Calculated properties

Compound & Method & Energy relative to the initial configuration [eV] \\
\hline
Si: the Si(001) surface with 1 Ge and 2 Si added, structure 8c4f72 & PBEsol & -0.28 \\